First-principles data

Formula & Symmetry & System & Method & Remark & Result \\
\hline
InGaZnO4 & P2/m & Zn-vacancy pair (Zn_Ga–V_Ga), with its cations ordered, net spin 2 μB at charge 0 and 1 μB at charge -1 & DFT (r2SCAN) & - & total mass-weighted distortion ΔQ (0/-1) 3.20 amu^½ Å; largest shift in atomic position between the relaxed 0 and -1 charge states 0.40 Å \\
interstitial O in amorphous In-Ga-Zn oxide (In:Ga:Zn = 2:1:3) & - & at a site where it rests at charge 0 as a peroxide ion, with O bonded to Zn at 2.01 Å, Ga at 2.13 Å, Zn at 2.39 Å, and O bonded to Zn at 1.98 Å, Zn at 2.09 Å, In at 2.50 Å, Fermi level at the conduction band minimum, against ½O2 & DD-PBE0 & a learned potential made the glass; not checked against measurements, and a related check on crystals missed; a single hole may be bound too weakly; one site in one model & E_form, charge state -1 0.17 eV \\
interstitial H in amorphous In2O3 (in cells of 150 atoms) & - & 150-atom sample no. 1 & DFT (r2SCAN) & a learned potential made the glass; not checked against measurements; the RPA puts such levels lower in energy; the trap may ionise in a larger cell & (+1/-1) charge transition level below the conduction band minimum, between the most stable site of each charge state -1.04 eV \\
hafnon (HfSiO4) & - & P-vacancy pair (P_Si–V_O), charge 0, spin 1/2, about Cs symmetry & hybrid DFT (HSE06) & this charge is never the stable one & total net spin on hafnium atoms 0.58 electrons; total net spin on oxygen atoms 0.27 electrons; total net spin on phosphorus atoms 0.14 electrons; total net spin on silicon atoms 0.02 electrons \\
WN & Pm-3m & interstitial Cl, most stable site, Cl takes a site of N and pushes that atom out, Cl next to 4 W and 8 N, host N displaced off the lattice sites, Cl taken from Cl2 gas & r2SCAN+rVV10 on rescaled r2SCAN geometries & not checked against measurements; the lowest interstitial has a host atom off its site, which may take a high barrier to reach; in the undisturbed crystal it would dissolve less, bind to vacancies much more strongly and perhaps move faster & heat of solution without zero-point correction 2.83 eV; solution energy E_sol with r²SCAN ZPE 2.88 eV \\
monoclinic HfO2 & P21/c & La on Hf's site next to Sc on Hf's site, charge -1, spin 1/2, about C1 symmetry, nucleus: Sc with 7 O at 2.03 to 2.63 Å, part of the defect, 2.04 Å from the atom with the most spin & r2SCAN on HSE06 geometries & not checked against measurements; this charge is never the stable one & CQ(⁴⁵Sc) 13.8 MHz \\
wurtzite GaN & P63mc & Zn on Ga's site next to Zn on Ga's site, charge 0, spin 1, about Cs symmetry, nucleus: N with 3 Ga at 1.92 to 1.94 Å and 1 Zn at 2.02 Å, 3.21 Å from the atom with the most spin, mean of 2 alike & PBEsol on HSE06 geometries & probably depends on the cell's size; the sign means little, as η is near 1 & ¹⁴N NQCC 0.23 MHz \\
cubic GaAs & - & Ga-H pair (Ga_As–H_i), charge 0, spin 1/2, about Cs symmetry, nucleus: Ga with 1 H at 1.69 Å and 3 Ga at 2.37 to 2.57 Å, part of the defect and with the most spin & r2SCAN on HSE06 geometries & - & integrated spin magnetization in the atom's Voronoi volume 0.205 electrons \\
vacancy-compensated Zn-doped Pca2₁ ZrO2, Zn on 3.12% of cation sites and vacancies on 1.56% of O sites & - & (111) film at -2% biaxial strain, one quasi-random Zr31ZnO63 cell, uniform polarization reversal with oxygen crossing the cation planes, through Pbcm & DFT (r2SCAN) & the same calculation in r2SCAN+rVV10 missed its lab check; real films switch at far lower fields & theoretical intrinsic coercivity from the steepest slope of the polarization-reversal path, forward 13.5 MV/cm; theoretical intrinsic coercivity from the steepest slope of the polarization-reversal path, backward 13.9 MV/cm \\
MoSi2 & I4/mmm & cleavage fracture on a (001) plane decorated with Ge_Si substitutional defects, C11b structure, 2.44 Ge per nm² or 1 per 4 primitive cells of the plane, neutral cell, cut between atomic planes 1.33 Å apart, with Si outermost on both sides & DFT (r2SCAN) & - & rigid decohesion energy at an opening of 0.25 Å 0.378 J m⁻²; rigid decohesion energy at an opening of 0.45 Å 0.978 J m⁻²; rigid decohesion energy at an opening of 0.58 Å 1.410 J m⁻²; rigid decohesion energy at an opening of 0.65 Å 1.644 J m⁻²; rigid decohesion energy at an opening of 0.9 Å 2.443 J m⁻²; rigid decohesion energy at an opening of 1.4 Å 3.641 J m⁻² \\
amorphous In-Ga oxide (In:Ga = 1:5) & - & Ga atom (bonded to 4 O; to 5 O without the defect; 2.13 Å from the defect) at an O vacancy (charge +2; the missing O was bonded to 3 Ga; nearest metals Ga at 2.1 Å, Ga at 2.3 Å, Ga at 2.7 Å, Ga at 2.7 Å and Ga at 3.8 Å) & DFT (r2SCAN) & such values missed their lab check; a learned potential made the glass & ⁷¹Ga QCC (C_Q) -19.3 MHz; EFG tensor asymmetry 0.68 \\
amorphous 10:1:1 indium-gallium-zinc oxide & - & O atom (neighbours In at 2.01 Å (which has 6 O), In at 2.10 Å (6 O), In at 2.11 Å (6 O)), defect-free, quenched sample 7 & DFT (r2SCAN) & not checked against measurements; a learned potential made the glass & O 1s XPS binding energy shift (initial-state approximation) referenced to the mean of all O sites in the defect-free film -0.77 eV \\
intergranular diffusion of H along the Σ9 (221)[1-10] symmetric tilt boundary in bcc Mo & - & - & DFT-PBEsol & the same calculation in r2SCAN missed its lab check & migration activation energy Em of the H interstitial along [1-10] 0.54 eV; migration activation energy Em of the H interstitial along [11-4] 0.77 eV \\
wurtzite InN & P6_3mc & Au at the In position (Au_In) & HSE06 + a hydrogenic model with r2SCAN's band mass & an unsure finite-size correction; spin-orbit coupling matters here, and is left out; less sure for a partly filled d or f shell; this method missed its lab check & ε(+2/+1) − Ev 0.66 eV; Ec − ε(+2/+1) 0.02 eV; ε(+1/0) − Ev 0.68 eV; Ec − ε(+1/0) 0.00 eV \\
hydroxylated cubic bixbyite Y2O3(111) (3.1 bridging OH/nm²) & - & C atom (in C3H9Si; bonded to 3 H and Si; C-Si 1.88 Å) of reacted SiMe3Cl (split into C3H9Si (on O) and Cl (on Y)), coverage 0.52 per nm² & HSE06 ΔSCF on r2SCAN+rVV10 geometries & its lab check passed, but had no case like this; other products may be lower & EB(C 1s) (adsorbate-free surface E_vac = 0, calibrated to one experimental line) 288.67 eV \\
amorphous In-Zn-O with In:Zn = 1:2 & - & In atom (bonded to 6 O; 3.91 Å from the defect) at an O vacancy holding one H (charge +1; as H on metal; the missing O was bonded to 5 Zn; nearest metals Zn at 1.9 Å, Zn at 2.0 Å, Zn at 2.1 Å, Zn at 2.4 Å and Zn at 2.5 Å) & LAK on r2SCAN geometries & such values missed their lab check, which had only other elements; a learned potential made the glass; the sign means little, as η is near 1 & ¹¹⁵In quadrupolar coupling constant C_Q -134 MHz \\
single Pd adatom on the Zn(0001) surface & - & - & transition-state theory on r2SCAN+rVV10 & this method missed its lab check on barriers; only a scale, as the barrier is under 3 kT & k_hop per path along the easiest direction (T = 25 °C) 1.9e+11 s⁻¹; k_hop per path along the easiest direction (T = 100 °C) 3.1e+11 s⁻¹; k_hop per path along the easiest direction (T = 250 °C) 5.4e+11 s⁻¹; k_hop per path along the easiest direction (T = 400 °C) 7.3e+11 s⁻¹ \\
hydroxyl-covered β-Ga2O3(010) slab with 5.8 terminal and 5.8 bridging OH per nm² of surface & - & Mo atom (in F6Mo; bonded to 6 F, and to O of the surface) of reacted MoF6 (split into F5MoO (with O from the slab, on Ga) and F (on Ga)), coverage 0.73 per nm² & r2SCAN on r2SCAN+rVV10 geometries & other products may be lower; less sure, as electrons probably drifted into a level that the hole pulls down & Bader charge on Mo in the core-hole state, including the charge of the hole 2.76 e; extra electrons in the adsorbate's Bader volumes with the core hole relative to the ground state (overestimate of charge transfer) 0.55 \\
single F adatom on the W(211) surface & - & - & DFT-PBEsol & not checked against measurements & Eb of the adatom relative to the free atom (negative = bound) -6.120 eV \\
amorphous Ga-Zn-O with Ga:Zn = 1:1 & - & hydroxyl's O at an O vacancy holding two H (charge +2) & HSE06 on r2SCAN geometries & such values missed their lab check; a learned potential made the glass; some sites include a lasting rearrangement of the glass & mean magnitude of the ¹⁷O quadrupolar coupling constant C_Q over 8 sites 6.54 MHz; minimum magnitude of the ¹⁷O quadrupolar coupling constant C_Q over 8 sites 4.83 MHz; ¹⁷O NMR quadrupolar coupling magnitude abs(C_Q), highest of 8 sites 7.68 MHz; 1σ variation over 8 sites in the unsigned ¹⁷O NMR quadrupolar coupling C_Q 1.03 MHz; size of the quadrupole coupling C_Q of ¹⁷O, mean over the 3 sites where it's bonded to 2 Ga 7.50 MHz; size of the quadrupole coupling C_Q of ¹⁷O, mean over the 3 sites where it's bonded to 3 Zn 5.48 MHz \\
InAlP2:Ge (P-4m2, 12.5% of In sites, [Ge] = 1.4×10²¹ cm⁻³) & - & ordered alloy, periodic array of neutral dopants, at the undoped r2SCAN lattice, no spin-orbit coupling & DFT (r2SCAN) & not checked against measurements & calculated mean energy of the majority-spin in-gap impurity band above the valence band maximum 1.64 eV; calculated lower edge of the majority-spin in-gap impurity band relative to the VBM 1.23 eV; calculated height of the majority-spin in-gap dopant band top above the VB edge 1.82 eV; electron occupancy of the in-gap impurity band in the majority-spin channel 88 %; in-gap IB weight on Ge (majority spin, ↑) 27 %; weight on the first coordination shell of Ge of the majority-spin impurity band (IB) within the bandgap 42 % \\
clean β-Si3N4(0001) slab & - & B atom (in B2H5; bonded to 3 H and B, and to N of the surface; B-B 1.85 Å, B-surface N 1.59 Å) of reacted B2H6 (split into B2H5 (on N and Si) and H (on Si)), coverage 0.67 per nm² & PBEsol ΔSCF on r2SCAN+rVV10 geometries & its lab check passed, but had no case like this; the surface is metastable, as it has a lower form; other products may be lower & EB(B 1s) (adsorbate-free surface E_vac = 0, calibrated to one experimental line) 195.77 eV \\
AlN(0001) with H2O adsorbed on a quarter of the first-layer Al atoms and OH on all the others & - & O atom (bonded to Mo; accepting 2 H bonds from O; one of 2 alike) of intact adsorbed MoO2Cl2, coverage 1.00 per nm² & PBEsol ΔSCF on r2SCAN+rVV10 geometries & not checked against measurements; the slab has an unscreened polarization field; the surface is metastable, as it has a lower form; less sure, as electrons probably drifted into a level that the hole pulls down & O 1s core-electron binding energy shift (ΔCEBE) relative to O bound to Mo in an isolated MoO2Cl2 molecule -2.10 eV \\
initially bare Ge(100), with buckled dimers (p(2×2)), after adsorbing 6.3 HCl per nm² & - & removal of one surface atom as GeCl2(g), 1.28 nm² cell & HSE06//r2SCAN+rVV10 & not checked against measurements; a rebuilt layer, which a real surface needn't reach; an upper bound & energy of removal at the most favourable site found, using surface ligands where any are needed 1.44 eV \\
TiSi2 & Fddd & Zn randomly substituted for Si, 6.2 per 100 lattice sites, or 9% of the Si sites & DFT-PBEsol & - & D_calc 4.38 g cm⁻³; ΔV/V0 vs. the defect-free crystal with equal site count (uncertainty ≥ 0.5 percentage points) 1.6 % \\
step Ir(acac)(CO)2* → Ir(CH3C(O)CC(CH3)O)(CO)2* + H* on the (211) surface of iridium precovered with 4.4 Al atoms per square nanometre & - & 1.82 nm² cell, acac: acetylacetonate & harmonic transition-state theory on rev-vdW-DF2 & this method missed its lab check on clean surfaces' barriers; only an estimate, as no saddle converged; may be too fast, as any rise to the separated fragments isn't counted & reactive sticking coefficient at 300 °C (log10) 0.0 \\
amorphous 3:1:1 indium-gallium-zinc oxide & - & O atom (neighbours Ga at 1.77 Å (which has 5 O), Ga at 1.82 Å (5 O); 2.56 Å from the defect) at interstitial H (charge -1; as H on metal; nearest metals In at 1.8 Å, In at 2.2 Å, In at 2.8 Å, Ga at 3.6 Å and In at 3.6 Å) & LAK on r2SCAN geometries & such values missed their lab check; a learned potential made the glass; the structure isn't a minimum in HSE06; usually not the lowest form at this charge; includes a lasting rearrangement of the glass; the sign means little, as η is near 1 & ¹⁷O NMR quadrupolar coupling parameter C_Q -5.08 MHz; EFG tensor asymmetry 0.97 \\
amorphous Ga-Zn-O with Ga:Zn = 1:5 & - & O atom (bonded to 3 Zn; 3.59 Å from the defect) at interstitial H (charge -1; as a hydroxyl; nearest metals Zn at 2.5 Å, Zn at 2.5 Å, Zn at 3.3 Å, Zn at 3.4 Å and Zn at 3.6 Å) & HSE06 on r2SCAN geometries & such values missed their lab check; a learned potential made the glass; it may ionize in a larger cell; metals trap two of the electrons, and in HSE06 such forms are almost never as stable as charge +1 & ¹⁷O NMR quadrupolar coupling parameter C_Q 4.89 MHz \\
elementary step Si2H6* → SiH3SiH2* + H* on Cl-covered Rh(211) with 5.6 preadsorbed Cl atoms per nm² & - & 1.07 nm² cell & optB88-vdW//rev-vdW-DF2 & the same calculation in rev-vdW-DF2 missed its lab check on clean surfaces' barriers; an adsorbed state may be short-lived; only a state on top of the layer, and a chemisorbed one may have been missed; it may split as it lands; the saddle has no imaginary mode on a rigid slab; the saddle is mainly another motion than the bond's breaking & Ea from the adsorbed reactant 0.08 eV \\
amorphous Ga-Zn-O with Ga:Zn = 2:1 & - & O atom (bonded to 3 Ga; 2.25 Å from the defect) at an O vacancy (charge +2; the missing O was bonded to 2 Ga and 1 Zn; nearest metals Ga at 2.3 Å, Ga at 2.5 Å, Ga at 2.6 Å, Zn at 3.1 Å and Ga at 3.4 Å) & DFT (r2SCAN) & not checked against measurements; a learned potential made the glass; without the cell's charged background, about 0.2 eV higher per unit of positive charge; with the core hole its sign may differ & O 1s XPS binding energy shift (initial-state approximation) referenced to the mean of all O sites in the defect-free film 0.38 eV; initial-state O 1s core-level binding energy shift relative to the same atom in the defect-free structure 0.02 eV \\
gas-phase dissociative electron attachment e⁻ + Te(OH)(OtBu) → Te(OH) + OtBu⁻ & - & - & B2GP-PLYP-D3(BJ)//ωB97X-D3(BJ) & not checked against measurements & thermochemical onset at 0 K 0.68 eV \\
aqueous reaction HF + H5FO9Si6 (SMILES F[Si]12O[SiH]3O[SiH]4O[SiH](O3)O[SiH](O[SiH](O4)O1)O2) → H6F2O9Si6 (SMILES O[SiH]1O[SiH]2O[SiH](O1)O[SiH]1O[SiH](O2)O[Si](F)(F)O1) & - & undissociated molecules at 1 mol/L in pure water, no explicit solvent & PBE0-D3(BJ)/SMD//B3LYP-D4 & checked against only a few measurements; the continuum hydrates HF too weakly & Gibbs free energy of reaction at 25 °C -12.5 kJ mol⁻¹ \\